{"compound": "NbN", "space_group": "P-6m2", "system": "O trapped at a vacancy of Nb, O next to 2 Nb and 4 N", "method": "r2SCAN+rVV10 on rescaled r2SCAN geometries", "remark": "not checked against measurements", "Eb of interstitial O to the vacancy (no ZPE, Eb > 0 for attraction) [eV]": 0.87, "zero-point-corrected vacancy binding energy E_bind of interstitial O (ZPE from r2SCAN, positive when binding is favorable) [eV]": 0.89}
{"compound": "NbSi2 (niobium disilicide)", "space_group": "P6_222, #180", "system": "oxygen trapped by the niobium vacancy, O in 3-fold Si coordination", "method": "RPBE on rescaled r2SCAN geometries", "remark": "not checked against measurements", "Eb of interstitial O to the vacancy (no ZPE, Eb > 0 for attraction) [eV]": 1.59, "zero-point-corrected vacancy binding energy E_bind of interstitial O (ZPE from r2SCAN, positive when binding is favorable) [eV]": 1.60}
{"compound": "V2AlC (vanadium aluminium carbide)", "space_group": "P6_3/mmc, #194", "system": "one O atom captured by the V monovacancy, O coordinated by 3 Al and 1 V", "method": "PBEsol on rescaled r2SCAN geometries", "remark": "not checked against measurements", "Eb of interstitial O to the vacancy (no ZPE, Eb > 0 for attraction) [eV]": 0.38, "zero-point-corrected vacancy binding energy E_bind of interstitial O (ZPE from r2SCAN, positive when binding is favorable) [eV]": 0.37}
{"compound": "MoSi2 (moly disilicide)", "space_group": "I4/mmm, #139", "system": "oxygen trapped by the silicon vacancy, O coordinated by 2 Si and 1 Mo", "method": "PBEsol on rescaled r2SCAN geometries", "remark": "not checked against measurements", "Eb of interstitial O to the vacancy (no ZPE, Eb > 0 for attraction) [eV]": 1.99, "zero-point-corrected vacancy binding energy E_bind of interstitial O (ZPE from r2SCAN, positive when binding is favorable) [eV]": 2.02}